Compound, Symmetry, Case, Theory, Result
ordered ZrSi₀.₅Ge₀.₅, "Pmc2₁, orthorhombic", periodic 1/1 multilayer, DFT (r2SCAN), avg. distance from Ge to its 9 NNs 2.758 Å
Y2SnGe, C2/m, 4 + 4 superlattice, DFT (r2SCAN), avg. distance from Ge to its 9 NNs 3.015 Å; avg. distance from Sn to its 9 NNs 3.128 Å